GGA-PBEsol gives tetragonal strontium platinum silicide SrPtSi3 [I4mm] a bulk modulus of 108 GPa.
r2SCAN meta-GGA gives tetragonal Al2GeS [I-42d] (at 4 GPa) a bulk modulus of 86 GPa.
MACE-MPA-0 (machine-learned potential) gives tetragonal manganese ruthenium germanide MnRu4Ge3 [I4/mmm] a bulk modulus of 251 GPa.
MACE-MPA-0 (machine-learned potential) predicts that rhombohedral Fe-Mn-Pd compound Fe2Mn2Pd3 [R3m] (remark: not the ground state) has a bulk modulus of 111 GPa.
r2SCAN meta-GGA predicts that CuNi [Pmma] (on the lattice of CuPt) has a bulk modulus of 51 GPa.
GGA-PBEsol gives tetragonal magnesium thallium cadmium fluoride MgTl2CdF6 [P4/mmm] a bulk modulus of 71 GPa.
MACE-MPA-0 (machine-learned potential) predicts that monoclinic zirconium tantalum tungsten carbide ZrTaW2C4 [C2/m] has a bulk modulus of 282 GPa.
PET-OMat-S+D3(BJ) (machine-learned potential) predicts that trigonal AlBN2 [P3m1] has a bulk modulus of 251 GPa.
PET-OMat-S (machine-learned potential) gives monoclinic Y-Mg-Al compound Y3Mg4Al2 [C2/m] a bulk modulus of 48 GPa.
GGA-PBEsol gives Fe3Cu [Cmcm] a bulk modulus of 176 GPa.
PET-OMat-S (machine-learned potential) gives rhombohedral Co-Ag-Bi compound CoAgBi6 [R-3] a bulk modulus of 52 GPa.
r2SCAN meta-GGA predicts that rhombohedral BaCaPCl [R3m] has a bulk modulus of 33 GPa.
PET-OMat-S (machine-learned potential) predicts that hexagonal Nb3VSi2Sn2 [P-6m2] has a bulk modulus of 128 GPa.
MACE-MPA-0 (machine-learned potential) gives rhombohedral hafnium titanium iron phosphide HfTiFe3P2 [R3m] a bulk modulus of 216 GPa.
MACE-MPA-0 (machine-learned potential) gives LiHfNO [Pmmn] (remark: doubtful: the cell is unstable against strain in DFT) a bulk modulus of 149 GPa.
MACE-MPA-0 (machine-learned potential) predicts that tetragonal Co-Ni-Pd compound CoNi2Pd [P4/mmm] has a bulk modulus of 199 GPa.
PET-OMat-S (machine-learned potential) predicts that hexagonal tantalum niobium nitride Ta2NbN3 [P-6] has a bulk modulus of 299 GPa.
GGA-PBEsol predicts that CoPd7 [Fm-3m] has a bulk modulus of 205 GPa.
PET-OMat-S (machine-learned potential) gives Hg5S2Te3 [I-4m2] a bulk modulus of 38 GPa.
HSE06 hybrid DFT gives tetragonal magnesium cobalt nickel boride MgCoNi2B [P4/mmm] a bulk modulus of 174 GPa.
rev-vdW-DF2 gives monoclinic strontium manganese chloride SrMnCl4 [P2/m] a bulk modulus of 19 GPa.
MACE-MPA-0 (machine-learned potential) gives trigonal Rh-Ni-Cu compound Rh4NiCu5 [P3m1] a bulk modulus of 176 GPa.
MACE-MPA-0 (machine-learned potential) predicts that tetragonal Sc-Cu compound Sc3Cu4 [I4/mmm] has a bulk modulus of 79 GPa.
GGA-PBEsol predicts that orthorhombic Ca-Zn compound CaZn [Pnma] has a bulk modulus of 35 GPa.